- Co1 Ge1 Ni1 Si1(001) surface in P2<sub>1</sub>/m, d<sub>slab</sub> = 17.5 Å: DFT-PBE workfunction 4.43 eV
- Co2Ni2Cu in R-3m, (10-11) surface, 6.4 Å film: r²SCAN+rVV10 workfunction 4.59 eV
- B2 PtAl(110) surface, d<sub>slab</sub> = 17.3 Å: DFT-PBEsol workfunction 4.82 eV
- Nb2CN in Imm2, (100) surface, 7.5 Å film: DFT-PBEsol workfunction 3.62 eV
- hcp Rh(10-11) surface in P6<sub>3</sub>/mmc, d<sub>slab</sub> = 6.2 Å: DFT-PBEsol workfunction 5.19 eV [expt.: Rh (Fm-3m): work function 4.81 eV (apparent Richardson value, uncorrected for temperature dependence, thermionic emission)]
- WSiC2 in P3m1, (11-20) surface, 9.3 Å film: DFT (LDA) workfunction 4.85 eV
- tetragonal WSi2 in I4/mmm, (001) surface, 11.7 Å film: DFT-PBE workfunction 4.51 eV [expt.: WSi2 (I4/mmm): work function 4.62 eV]
- TiHfCN in P4/mmm, (110) surface, 6.7 Å film: DFT-PBEsol workfunction 3.02 eV
- PdNb<sub>2</sub>S<sub>6</sub> (palladium niobium sulfide) in C2/m, atomically thin sheet, 2L: DFT-r2SCAN workfunction 5.70 eV
- PdNiGe<sub>2</sub> (palladium nickel germanide) in P2<sub>1</sub>/m, (010) facet, d<sub>slab</sub> = 5.2 Å: rev-vdW-DF2 workfunction 4.64 eV
- In1 P3 Sb2(11-20) surface in P-6m2, d<sub>slab</sub> = 4.6 Å: r²SCAN+D3(BJ) workfunction 4.77 eV
- Fe3Si in Fm-3m, (110) surface, 7.9 Å film: DFT-PBEsol workfunction 4.86 eV